First-principles data

compound & system & method & hole eff. mass (directional harmonic avg.) [m_e] & strain energy [meV per atom] & uniaxial normal stress (compression negative) [GPa] \\
\hline
B1 AlN & uniaxial strain ∥ [110]: -3% & SCAN+rVV10 & 0.575 & 15.20 & -20.17 \\